First-principles data

According to DFT-HSE06, F on O's site in amorphous Ga-Zn oxide (Ga:Zn = 5:1) (at an O site originally bonded to Ga at 1.84 Å, Ga at 1.86 Å, Zn at 2.03 Å) (remark: a learned potential made the glass; not checked against measurements; one site in one model; it settled at another place or with other bonds) has a Fermi level, counted upwards from the conduction band minimum, at which the ion takes two electrons and parts into a neutral O vacancy and a distant ion (charge +1) of -0.12 eV.